Simulation summary

With r2SCAN, we obtain for W2Ni6Ru [#12] a plasma frequency ω_p of 3.29 eV, a √⟨v_F²⟩ of 2.62 ×10⁵ m/s, a ρ·λ of 13.2 ×10⁻¹⁶ Ω m², an ω_p,min of 2.94 eV, a Drude plasma energy (maximum over directions) of 3.74 eV and a ρ_0λ along the best axis of 10.3 ×10⁻¹⁶ Ω m².